First-principles data

Calculations on AlHI₂* → AlI₂* + H* on Al/Ir-terminated IrAl(110) with rev-vdW-DF2 (remark: this method puts whole depositions too far uphill; a bond is so stretched that an adsorbate may be little more than its pieces) yield a reaction energy with each species adsorbed separately of -0.10 eV.
Calculations on the reaction H2O* + O* → 2 OH* on N/Ti-terminated TiN(100) with r2SCAN+rVV10//rev-vdW-DF2 (remark: not checked against measurements) yield a reaction energy with each species adsorbed separately of -0.73 eV.
With r2SCAN+rVV10, we obtain for the reaction O-H* + MoCl5 → O-MoCl4* + HCl at a full inhibitor layer of acetic acid (bound by AcOH + OH* → C2H3O2* + H2O; 4.5 per nm²), less one molecule per cell, on hydroxylated monoclinic ZrO₂ (-111) surface with a bridging OH density of 4.5 nm⁻² (supercell area of 1.33 nm²) (remark: not checked against measurements) a reaction energy from the separated reactants to the adsorbed products of -1.44 eV and a reaction energy from the separated reactants to the separated products of -1.21 eV.
Calculations on the reaction SiH3SiH2* → SiH3* + SiH2* on Si/Ti-terminated C54-TiSi2(131) (axes a < b < c) with r2SCAN+rVV10//rev-vdW-DF2 (remark: not checked against measurements; an adsorbate has partly split) yield a reaction energy with each species adsorbed separately of -0.90 eV.
With r2SCAN+rVV10//rev-vdW-DF2, we obtain for the surface reaction between Al(CH₃)₃* and MoO₂Cl₂* giving Al(CH₃)₃Cl* and MoO₂Cl* on molybdenum (110) (remark: this method puts whole depositions too far uphill; a pose with a barely broken bond is lower) a reaction energy with each species adsorbed separately of 0.95 eV.
Calculations on cleavage of hydrogen from surface-bound C₂H₆, with C₂H₅ and H both staying adsorbed, on tetragonal WSi₂(112) terminated by silicon with rev-vdW-DF2 (remark: not checked against measurements) yield a reaction energy with each species adsorbed separately of -0.89 eV.
With RPBE//rev-vdW-DF2, we obtain for the IrSi(011) surface reaction SiI₂OC(CH₃)(CHC(CH₃)(O)) → SiIOC(CH₃)(CHC(CH₃)(O)) + I (all species adsorbed, Si termination, axes b < a < c) (remark: not checked against measurements) a reaction energy with each species adsorbed separately of -1.01 eV.
With rev-vdW-DF2, we obtain for Ni(CO)₂* dissociation into Ni(CO)* and CO* on the Ni/Si-terminated NiSi(111) surface (remark: this method puts whole depositions too far uphill) a reaction energy with each species adsorbed separately of -0.34 eV.
With optB88-vdW//r2SCAN+rVV10, we obtain for the reaction Ru(PhEt)(Et-chd) → Ru(PhEt)* + Et-chd (Ru(PhEt)(Et-chd) = (1-ethyl-1,4-cyclohexadiene)(ethylbenzene)ruthenium) at a full inhibitor layer of (dimethylamino)trimethylsilane (bound by SiMe3(NMe2) + H* → SiC3H9* + C2H7N; 2.8 per nm²) on amorphous SiO₂ film surface with an areal OH density of 4.1/nm² (supercell area of 1.45 nm²) (remark: not checked against measurements; one patch of a glass that a learned potential made; other bonds change too; the slab has a lower form) a reaction energy from the separated reactants to the separated products of 1.45 eV.
Calculations on the reaction thiophene → C4H3S* + H* (by C-H scission) on bare W(110) (1.13 nm² cell) with rev-vdW-DF2//r2SCAN+rVV10 (remark: not checked against measurements) yield a reaction energy from the separated reactants to the adsorbed products of -2.89 eV.
With rev-vdW-DF2, we obtain for CH₂C(CH)CH₂O* + O* → CH₂C(C)CH₂O* + OH* on Ru(10-15) (remark: not checked against measurements) a reaction energy with each species adsorbed separately of -0.33 eV.
With RPBE//rev-vdW-DF2, we obtain for ScHCl₂* → ScCl₂* + H* on Al/Sc-terminated Al₃Sc(111) (remark: this method puts whole depositions too far uphill) a reaction energy with each species adsorbed separately of -0.15 eV.
Calculations on the reaction O-H* + Mo(cht)(CO)3 → O-Mo(CO)3(cht·H)* (Mo(cht)(CO)3 = tricarbonyl(cycloheptatriene)molybdenum) on amorphous MoO₃, OH coverage 4.1 nm⁻² (native MoOx model) (supercell area of 1.46 nm²) with HSE06-D3(BJ)//r2SCAN+rVV10 (remark: not checked against measurements; one patch of a glass that a learned potential made) yield an energy change from isolated reactants to adsorbed products, surface annealed of -0.92 eV.
With rev-vdW-DF2//r2SCAN+rVV10, we obtain for the reaction ZrCl4 → ZrCl3* + Cl* on amorphous Si3N4 with 4.3 NH2 and 4.3 NH per nm² (1.16 nm² cell) (remark: not checked against measurements; its edge-sharing tetrahedra may be unusually reactive; one patch of a glass that a learned potential made; other bonds change too; the slab has a lower form) a reaction energy from the separated reactants to the adsorbed products of -1.79 eV.
Calculations on the reaction Br* + H* → HBr(g) (recombinative desorption) at two neighbouring top atoms (Si-Br and Ge-H) on otherwise H-passivated Si(111) surface (surface supercell of 1.15 nm²) with r2SCAN+rVV10 (remark: not checked against measurements; a state with two lone dangling bonds may have a lower, spin-polarized form) yield a reaction energy including product desorption of 3.01 eV, an energy of reaction to the adsorbed products (desorption not included) of 2.65 eV and an E_des of the gaseous product of 0.36 eV.
With RPBE//rev-vdW-DF2, we obtain for the reaction Mo(NH3)F6* → MoF6* + NH3* on Mo/N-terminated β-Mo2N(001) (remark: this method puts whole depositions too far uphill; the program warned about an electronic state) a reaction energy with each species adsorbed separately of 0.17 eV.
With optB88-vdW//rev-vdW-DF2, we obtain for CH₃NHCH* → CH₃NHC* + H* on Rh(111) (remark: not checked against measurements) a reaction energy with each species adsorbed separately of -0.40 eV.
Calculations on surface dissociation Al(CH₂CHCH₂)(N(CH₃)₂)* → Al(CH₂CHCH₂)* + N(CH₃)₂* on RhAl(110) with Al/Rh termination with r2SCAN+rVV10//rev-vdW-DF2 (remark: this method puts whole depositions too far uphill) yield a reaction energy with each species adsorbed separately of 0.61 eV.
With r2SCAN+rVV10//rev-vdW-DF2, we obtain for the reaction cyclo[CH2CHCHCHCHCH]* → C6H6* + H* on Si-terminated hexagonal MoSi2(10-11) (remark: not checked against measurements) a reaction energy with each species adsorbed separately of -0.26 eV.
With optB88-vdW//r2SCAN+rVV10, we obtain for the reaction [C2H5O]* + MoCl5 → Cl* + [C2H5O]MoCl4 at a full inhibitor layer of ethanol (bound by EtOH + OH* → C2H5O* + H2O; 4.7 per nm²) on amorphous Ta₂O₅ film surface with an areal OH density of 4.7/nm² (supercell area of 1.27 nm²) (remark: not checked against measurements; one patch of a glass that a learned potential made; the slab has a lower form) a reaction energy from the separated reactants to the separated products of -0.07 eV.
With HSE06-D3(BJ)//r2SCAN+rVV10, we obtain for the reaction [C5H7O2]* + HfCl4 → Cl* + [C5H7O2]HfCl3* at a full inhibitor layer of acetylacetone (enol) (bound by Hacac + OH* → C5H7O2* + H2O; 2.0 per nm²), less one molecule per cell, on amorphous TiO₂ film surface with an areal OH density of 4.1/nm² (supercell area of 1.46 nm²) (remark: not checked against measurements; one patch of a glass that a learned potential made) a reaction energy from the separated reactants to the adsorbed products of -1.46 eV.
Calculations on the reaction PH2(tBu) → PH(tBu)* + H* (PH2(tBu) = (tert-butyl)phosphine) on amorphous Al₂O₃ film surface with an areal OH density of 7.2/nm² (supercell area of 1.11 nm²) with rev-vdW-DF2//r2SCAN+rVV10 (remark: not checked against measurements; one patch of a glass that a learned potential made; the slab has a lower form) yield a reaction energy from the separated reactants to the adsorbed products of 1.19 eV.
With optB88-vdW//rev-vdW-DF2, we obtain for the Ir(111) surface step from IrO(acac)* to Ir(acac)* + O* (acac: acetylacetonate) (remark: this method puts whole depositions too far uphill) a reaction energy with each species adsorbed separately of 0.02 eV.
With r2SCAN+rVV10//rev-vdW-DF2, we obtain for the reaction SiH3I* → SiH3* + I* on Cu(111) (remark: not checked against measurements) a reaction energy with each species adsorbed separately of -1.03 eV.
With rev-vdW-DF2, we obtain for the reaction CH2CHC* → CHCHC* + H* on Al-terminated γ-TiAl(110) (remark: not checked against measurements) a reaction energy with each species adsorbed separately of -0.43 eV.
Calculations on the reaction NH2* + H* → NH3(g) (recombinative desorption) at two neighbouring top atoms (Ga-NH2 and Ga-H) on otherwise H-covered GaN(0001) (H on three top atoms in four, 1.05 nm² cell) with RPBE//r2SCAN+rVV10 (remark: not checked against measurements; the surface rearranged as it relaxed) yield a reaction energy including product desorption of 2.05 eV, an energy of reaction to the adsorbed products (desorption not included) of 0.90 eV and an E_des of the gaseous product of 1.15 eV.
With optB88-vdW//rev-vdW-DF2, we obtain for the reaction COH* → CO* + H* on Ni-terminated δ-Ni2Si(100) (axes b < a < c) (remark: not checked against measurements) a reaction energy with each species adsorbed separately of -1.62 eV.
Calculations on *Nb(CH₃)Cl → *Nb(CH₃) + *Cl on NbSi₂(10-12) (Si-terminated) with RPBE//rev-vdW-DF2 (remark: this method puts whole depositions too far uphill) yield a reaction energy with each species adsorbed separately of 0.23 eV.
Calculations on the etch step (*Ge)SiCl3 + Cl2(g) → *GeCl + SiCl4(g) (Cl2 breaking the last Si-Ge back bond; once the site has reacted with 2 Cl2; Ge in place of two of the site's Si neighbours) on Si(100)-(2×1), with one Cl on each dimer atom (1.18 nm² cell) with rev-vdW-DF2//r2SCAN+rVV10 (remark: not checked against measurements; includes the strain of a crowded layer) yield a reaction energy from the separated reactants to the separated products of -3.67 eV.
Calculations on the reaction Si-C + H2S → Si-SH + H-C of one molecule with one Si-C bond in hydrogenated amorphous silicon carbon nitride (SiCN:H) with 39 at.% H (model composition Si₃₆N₂₂C₂₈H₅₄) (average of 3 typical bonds) with r2SCAN on r2SCAN+rVV10 geometries (remark: the same calculation in r2SCAN+rVV10 missed its lab check on reaction energies; the glass is a bond-switching model; many such bonds gave no path) yield an energy change on reaction, starting from the free gas and the gas-free glass (negative when favoured) of 1.68 eV.
Calculations on the reaction TaCp(CO)4* + H* → Ta(CO)4* + CpH* on Si-terminated TaSi2(10-12) with r2SCAN+rVV10//rev-vdW-DF2 (remark: this method puts whole depositions too far uphill; the surface itself rearranges) yield a reaction energy with each species adsorbed separately of -0.72 eV.
With rev-vdW-DF2, we obtain for the splitting of adsorbed SiH₂Cl into adsorbed SiHCl and one hydrogen adatom on the silicon-terminated (210) face of HfSi (axis lengths b < c < a) (remark: not checked against measurements) a reaction energy with each species adsorbed separately of 0.04 eV.